Calculated properties

Ta₃₆Al₂₄C₄₀ with an amorphous structure, formed by rapid cooling of the melt by r2SCAN on PBEsol geometries (remark: some light atoms bonded to each other; a learned potential made the glass) → rough share of the projected density of states at the Fermi level (on Ta) 80 %, rough share of the projected density of states at the Fermi level (on Al) 5 %, rough share of the projected density of states at the Fermi level (on C) 14 %
Ti₆₀Al₁₅C₂₅ with an amorphous structure, formed by rapid cooling of the melt by r2SCAN on PBEsol geometries (remark: some light atoms bonded to each other; a learned potential made the glass) → rough share of the projected density of states at the Fermi level (on Ti) 96 %, rough share of the projected density of states at the Fermi level (on Al) 1 %, rough share of the projected density of states at the Fermi level (on C) 3 %
Ta₄₅C₃₀N₂₅ with an amorphous structure, formed by rapid cooling of the melt by r2SCAN on PBEsol geometries (remark: some light atoms bonded to each other; a learned potential made the glass) → rough share of the projected density of states at the Fermi level (on Ta) 84 %, rough share of the projected density of states at the Fermi level (on C) 9 %, rough share of the projected density of states at the Fermi level (on N) 7 %
YAl (No. 63), anti-site disordering, S_LRO = 0.75, versus 1 for the ordered crystal and 0 for random site occupancy by r2SCAN on PBEsol geometries (remark: even the perfect host changes shape in PBEsol, so it may not keep this structure; the lattice partly rebuilt itself on relaxing; a cell changed shape, which a film might not allow) → rough share of the projected density of states at the Fermi level (on Y) 92 %, rough share of the projected density of states at the Fermi level (on Al) 8 %
WC (No. 187), random distribution of Ru on the W sublattice, W-site fraction 24%, overall site fraction 11.8/100 by r2SCAN on PBEsol geometries → rough share of the projected density of states at the Fermi level (on W) 54 %, rough share of the projected density of states at the Fermi level (on C) 8 %, rough share of the projected density of states at the Fermi level (on Ru) 38 %
Ta₅₄Ti₃₆N₁₀ with an amorphous structure, formed by rapid cooling of the melt by r2SCAN on PBEsol geometries (remark: a learned potential made the glass) → rough share of the projected density of states at the Fermi level (on Ta) 57 %, rough share of the projected density of states at the Fermi level (on Ti) 42 %, rough share of the projected density of states at the Fermi level (on N) 0.0 %
Ru₃₆Ta₅₄C₁₀ with an amorphous structure, formed by rapid cooling of the melt by r2SCAN on PBEsol geometries (remark: a learned potential made the glass) → rough share of the projected density of states at the Fermi level (on Ru) 44 %, rough share of the projected density of states at the Fermi level (on Ta) 55 %, rough share of the projected density of states at the Fermi level (on C) 1 %
Al (No. 225), random distribution of Sn on the Al sublattice, 5.8 for every 100 atomic sites of the perfect crystal by r2SCAN on PBEsol geometries → rough share of the projected density of states at the Fermi level (on Al) 82 %, rough share of the projected density of states at the Fermi level (on Sn) 18 %
amorphous Ir30Ta45N25, melt-quenched by r2SCAN on PBEsol geometries (remark: a learned potential made the glass) → rough share of the projected density of states at the Fermi level (on Ir) 38 %, rough share of the projected density of states at the Fermi level (on Ta) 58 %, rough share of the projected density of states at the Fermi level (on N) 4 %
Ta₅₄Si₃₆N₁₀ with an amorphous structure, formed by rapid cooling of the melt by r2SCAN on PBEsol geometries (remark: a learned potential made the glass) → rough share of the projected density of states at the Fermi level (on Ta) 91 %, rough share of the projected density of states at the Fermi level (on Si) 6 %, rough share of the projected density of states at the Fermi level (on N) 2 %
Ti₄₈Al₁₂N₄₀ with an amorphous structure, formed by rapid cooling of the melt by r2SCAN on PBEsol geometries (remark: a learned potential made the glass) → rough share of the projected density of states at the Fermi level (on Ti) 91 %, rough share of the projected density of states at the Fermi level (on Al) 2 %, rough share of the projected density of states at the Fermi level (on N) 7 %
amorphous Mo45N30O25, melt-quenched by r2SCAN on PBEsol geometries (remark: a learned potential made the glass) → rough share of the projected density of states at the Fermi level (on Mo) 88 %, rough share of the projected density of states at the Fermi level (on N) 6 %, rough share of the projected density of states at the Fermi level (on O) 6 %
Rh (Fm-3m), randomly placed Hf atoms on Rh sites, 2.9 per 100 lattice sites by r2SCAN on PBEsol geometries → rough share of the projected density of states at the Fermi level (on Rh) 99 %, rough share of the projected density of states at the Fermi level (on Hf) 1 %
Ta₆₀Si₁₅C₂₅ with an amorphous structure, formed by rapid cooling of the melt by r2SCAN on PBEsol geometries (remark: some light atoms bonded to each other; a learned potential made the glass) → rough share of the projected density of states at the Fermi level (on Ta) 92 %, rough share of the projected density of states at the Fermi level (on Si) 3 %, rough share of the projected density of states at the Fermi level (on C) 5 %
amorphous Ti45Al30N25, melt-quenched by r2SCAN on PBEsol geometries (remark: a learned potential made the glass) → rough share of the projected density of states at the Fermi level (on Ti) 91 %, rough share of the projected density of states at the Fermi level (on Al) 5 %, rough share of the projected density of states at the Fermi level (on N) 4 %
Ti₆₀Al₁₅O₂₅ with an amorphous structure, formed by rapid cooling of the melt by r2SCAN on PBEsol geometries (remark: a learned potential made the glass) → rough share of the projected density of states at the Fermi level (on Ti) 96 %, rough share of the projected density of states at the Fermi level (on Al) 1 %, rough share of the projected density of states at the Fermi level (on O) 2 %